First-principles data

Task: estimate the r²SCAN result for Sr$_{2}$CaV$_{2}$O$_{8}$ (space group R$\bar{3}$m, no. 166).
Answer: r2SCAN band gap without spin-orbit coupling 4.07 eV

Q: What does r²SCAN give for RbLi3Se2 (space group C2/m)?
A: The r2SCAN band gap without spin-orbit coupling is 3.21 eV.